PBEsol predicts that InAl2P3 (P3m1) has a mean atomic volume of 22.0 Å^3/atom.